Simulation summary

NiSi(010) (clean surface, Pnma indexing, b = shortest axis), surface Ni atom (bonded to 4 Si, and to I and Hf of the adsorbate; 0.2 Å above the adsorbate-free surface's top heavy atom) beside reacted HfI4 (split into HfI2 (on Ni and Si), I (on Ni) and I (on Si)), coverage 0.89 per nm²
functional: r2SCAN+rVV10
remark: the thin slab distorts; the surface is metastable, as it has a lower form; other products may be lower
length of the shortest nickel–silicon bond: 2.28 Å
longest Ni-Si bond distance: 2.38 Å
surface–adsorbate Ni–I bond length: 2.69 Å
surface–adsorbate Ni–Hf bond length: 2.81 Å